Simulation summary

Within LDA, alpha-quartz SiO2 (space group P3121) is found to have an energy relative to the rutile structure of -4.88 meV/atom.